Computed values

## TiN/Al0.67Sc0.33N/TiN stack in short circuit ((0001)-oriented wurtzite film, Ti-terminated (111) electrodes), 8 cation planes thick, ordered alloy with zigzag chains of the rarer cation, rock-salt TiN strained to fit the film, abrupt single-domain model, with 1/3 N removed and 1/3 O added for each outermost cation at its top interface, polarized away from the top interface, at the interface that the polarization points toward
r²SCAN+rVV10 results
remark: not checked against measurements; the electrode is strained by up to 5.6%
number of contacts from film Sc to electrode Ti, normalized by interface area: 25.3 per nm²
shortest distance from a film scandium atom to an electrode titanium atom: 2.77 Å
average Sc(film)–Ti(electrode) contact distance: 3.68 Å
number of contacts from film Al to electrode Ti, normalized by interface area: 21.7 per nm²
shortest distance from a film aluminum atom to an electrode titanium atom: 3.00 Å
average Al(film)–Ti(electrode) contact distance: 3.02 Å